Within PBEsol on HSE06+D3(BJ) geometries, an S vacancy (charge 0; 1.5 Å into the monolayer MoS2 from the interface; nearest its centre are S at 1.0 Å, Mo at 2.2 Å and S at 2.3 Å) in a stack of amorphous SiO2/monolayer MoS2 stack (remark: atoms' shifts narrowly missed their lab check; one small model of the interface; includes a wider rearrangement of the stack; atoms move off their sites) is found to have an initial-state shift in the 2p binding energy of one sulfur atom caused by the defect centered 1.0 Å away of -0.13 eV, an initial-state shift in the 3d binding energy of one molybdenum atom caused by the defect centered 2.2 Å away of -0.02 eV, an initial-state shift in the 2p binding energy of one sulfur atom caused by the defect centered 2.3 Å away of 0.05 eV, an initial-state shift in the 3d binding energy of one molybdenum atom caused by the defect centered 2.3 Å away of -0.04 eV, an initial-state shift in the 2p binding energy of one sulfur atom caused by the defect centered 2.4 Å away of 0.07 eV and an initial-state shift in the 3d binding energy of one molybdenum atom caused by the defect centered 3.1 Å away of 0.01 eV.